First-principles data

Calculations on interstitial N next to interstitial N in monoclinic HfO2 [P21/c] (charge +1, spin 1/2, about C1 symmetry, nucleus: Hf with 7 O at 2.04 to 2.52 Å and 2 N at 2.12 to 2.64 Å, 2.12 Å from the atom with the most spin) with DD-PBE0 on HSE06 geometries (remark: this charge is never the stable one) yield a spin-up minus spin-down electron count in the atom's Voronoi cell of 0.013 electrons. With r2SCAN + T-matrix and Boltzmann transport, we obtain for substitutional S on the C site in zinc-blende silicon carbide (charge state +2, free-carrier scattering neglected) (remark: this method missed its lab check on dopants that give free carriers; the defect's scattering is probably a little low; may not be converged in the phonon mesh) a lattice thermal conductivity at 300 K for a defect concentration of 1 × 10¹⁷ cm⁻³ of 504 W m⁻¹ K⁻¹, a phonon heat conductivity for 1 × 10¹⁸ defects per cubic centimetre at 300 K of 498 W m⁻¹ K⁻¹, a lattice thermal conductivity at 300 K for a defect concentration of 1 × 10¹⁹ cm⁻³ of 453 W m⁻¹ K⁻¹, a 300 K lattice thermal conductivity at a defect density of 1E20 cm-3 of 319 W m⁻¹ K⁻¹ and a lattice thermal conductivity κ_L (300 K, 1e21 defects/cm³) of 172 W m⁻¹ K⁻¹.